Calculated properties

With r2SCAN, we obtain for La2MnCuAs2O2 (P-4m2) a m(Mn) of 3.81 μ_B and a m(As) of -0.08 μ_B.
Calculations on rhombohedral Am$_{2}$BrF$_{4}$ (R$\bar{3}$m) with r2SCAN yield a m(Am) of 5.89 μ_B.